At the r2SCAN level, K$_2$Hf(PO$_4$)$_2$ in No. 147 shows a principal component of the electric field gradient at the potassium site of -2.06 ×10²¹ V/m², an EFG asymmetry parameter η at the K site of 0.00, a K quadrupolar coupling magnitude of 3.01 MHz, a position of the highest-frequency peak in the potassium NQR spectrum of 1.50 MHz, a principal component of the electric field gradient at the hafnium site of -0.52 ×10²¹ V/m² and an EFG asymmetry parameter η at the Hf site of 0.00.
At the r2SCAN + SOC level, CaLa$_2$B$_{10}$O$_{19}$ in No. 5 shows a spin-orbit-induced spin splitting in the valence band of 1 meV and a spin splitting of the conduction band of 10 meV.